When Fm-3m LaTe(100) on Pnma Cr3C2(100) is calculated with r²SCAN+rVV10, the work of separation is 2.02 J/m², the shortest distance across is 2.31 Å and the contact potential is -1.57 eV.